{"compound": "hafnium titanium tin sulfide HfTi2SnS8", "space_group": "#156", "system": "external pressure of 1 GPa", "method": "HSE06+D3", "calculated smallest valence-to-conduction band gap at the same k-point [eV]": 1.318, "hole conductivity effective mass (directional harmonic mean) [m_0]": 0.291}
{"compound": "K3SeO4F", "space_group": "#215", "method": "PBEsol", "calculated smallest valence-to-conduction band gap at the same k-point [eV]": 4.290}
{"compound": "platinous sulfide", "space_group": "#84", "method": "sX-LDA", "calculated smallest valence-to-conduction band gap at the same k-point [eV]": 1.271, "measured": "PtS (P42/mmc): optical gap = 0.8 eV (300 K, direct)"}
{"compound": "1T-platinum disulphide", "system": "+1.12% shear deformation between [1-100] and [0001]", "method": "LDA", "calculated smallest valence-to-conduction band gap at the same k-point [eV]": 0.768}
{"compound": "C10H10Br6IN2P", "space_group": "#12", "system": "external pressure of 1 GPa", "method": "HSE06+D3", "calculated smallest valence-to-conduction band gap at the same k-point [eV]": 1.677}
{"compound": "Hf2TiSSe5", "space_group": "#156", "method": "HSE06+D3", "calculated smallest valence-to-conduction band gap at the same k-point [eV]": 0.827}
{"compound": "Ca2TeCl2", "space_group": "#164", "method": "r2SCAN+D3(BJ)", "calculated smallest valence-to-conduction band gap at the same k-point [eV]": 3.672}
{"compound": "lithium aluminium oxide", "space_group": "#194", "method": "DD-RSH-CAM", "calculated smallest valence-to-conduction band gap at the same k-point [eV]": 7.653}